DFT results

HSE06+D3 gives orthorhombic InScS3 (space group Cmc21, #36) a magnetization M of 0.00 Bohr magnetons per atom.

r2SCAN predicts that Ca5Ge2N6 (space group C2/c) has a magnetization M of 0.00 Bohr magnetons per atom.

r2SCAN predicts that tetragonal Hg2Pd5Y (space group I4/mmm, #139) has a magnetization M of 0.00 Bohr magnetons per atom.

r2SCAN predicts that tetragonal calcium titanium trioxide has a magnetization M of 0.00 Bohr magnetons per atom.